Calculated properties

| Compound | Space group | Theory | a-axis lattice constant [Å] | b [Å] | Lattice parameter c [Å] |
|---|---|---|---|---|---|
| orthorhombic MgCoCrS4 | Imma, #74 | r2SCAN | 7.029 | 7.069 | 9.991 |